formula & space group & system & theory & remark & ionization potential [eV] \\
\hline
sørensenite (Na$_{4}$Be$_{2}$SnSi$_{6}$O$_{18}$·2H$_{2}$O) & - & (100) facet, outermost layer a half-occupied layer of Be, subsurface 2 O, from the bulk band edges & HSE06 hybrid DFT & - & 8.1 \\
(010)-oriented triclinic C$_{11}$H$_{10}$Cl$_{2}$CuIN$_{2}$S$_{2}$ surface & P-1 & outermost layer H, subsurface S, C and CHS, from the bulk band edges & r²SCAN+rVV10 & - & 3.9 \\
(001)-oriented tetragonal SnGa$_{4}$Sb$_{2}$Se surface & I-42m & outermost layer a half-occupied layer of Sb, subsurface 2 Ga, from the bulk band edges & HSE06 hybrid DFT & - & 4.9 \\
monoclinic NaSbS2 & C2/c & (110) surface, ending in Na over S, from the bulk band edges & HSE06 hybrid DFT & - & 4.4 \\
GaAl7O12 & R-3 & (01-12) surface, ending in half a plane of O over 4 O and 4 Al, from the bulk band edges & r2SCAN meta-GGA & - & 8.9 \\
(001)-oriented monoclinic V$_{2}$CoSe$_{4}$ surface & C2/m & outermost layer Se, subsurface a half-occupied layer of Co and V, from the bulk band edges & HSE06 hybrid DFT & - & 5.8 \\
Li6Nb2O7 & P-1 & (001) surface, ending in Li over O, from the bulk band edges & HSE06 hybrid DFT & The ionisation energy lies outside the usual range, so it may be wrong & 2.2 \\
Li2MnSiO4 & Pmn21 & (120) surface, ending in Li over MnO, O and LiO, from the bulk band edges & r²SCAN+U & - & 5.0 \\
zinc-blende BeS & F-43m & (211) surface, ending in half a plane of BeS over BeS, from the bulk band edges & r2SCAN meta-GGA & - & 6.4 \\
(100)-oriented cubic ordered In$_{0.75}$Ga$_{0.25}$Sb surface & P-43m & outermost layer a half-occupied layer of In, subsurface 2 Sb, from the bulk band edges & r²SCAN+rVV10 & - & 4.4 \\
(100)-oriented cubic barium indium tantalate surface & Fm-3m & outermost layer O, subsurface 2 Ba, from the bulk band edges & HSE06 hybrid DFT & - & 4.9 \\
(100)-oriented orthorhombic calcium cyanamide surface & Pnma & outermost layer N, subsurface C, from the bulk band edges & r2SCAN meta-GGA & - & 5.5 \\
(112)-oriented antipolar orthorhombic zirconium dioxide surface & - & outermost layer O, subsurface 2 O, from the bulk band edges & HSE06 hybrid DFT & - & 7.8 \\
(310)-oriented A-site-ordered perovskite Mn$_{4}$Cu$_{3}$CaO$_{12}$ surface & - & outermost layer O, subsurface 2 Mn (out of Cu$_{2}$Mn$_{2}$) and O, from the bulk band edges & HSE06 hybrid DFT & - & 6.6 \\
(100)-oriented monoclinic SnSi$_{2}$O$_{6}$ surface & C2/c & outermost layer O, subsurface Sn, from the bulk band edges & HSE06 hybrid DFT & - & 9.4 \\
(110)-oriented orthorhombic CdSiAsP surface & I2$_{1}$2$_{1}$2$_{1}$ & outermost layer P, subsurface CdSi, from the bulk band edges & r2SCAN meta-GGA & - & 5.3 \\